- reaction HCOOH* → HCO* + OH* on Rh(211) precovered with 1.7 (MeCp) per nm², 1.78 nm² cell: RPBE//rev-vdW-DF2 (remark: the layer has a lower arrangement that the search missed) activation energy (Ea) relative to the adsorbed reactant state 0.49 eV